Computed values

crystal & system & theory & bond length averaged over the stretching bonds [angstrom] & longitudinal interatomic force constant (Cartesian IFC) of the bond [eV/Å²] & hydrogen-to-oxygen distance in the hydrogen bond [angstrom] \\
\hline
alpha-cristobalite SiO$_2$ (101) surface carrying 4.9 × 10¹⁴ single silanols/cm² & band of the O-H stretch of weakly hydrogen-bonded OH bonded to Si (the lower in wavenumber of 2 such; 2 modes per cell) at the reacting site before the step O-H* + HfCp2Me2 → O-Hf(C5H5)2Me* + CH4, A$_{cell}$ = 1.6 nm² & r2SCAN+rVV10 & 0.968 & 47.1 & 2.30 \\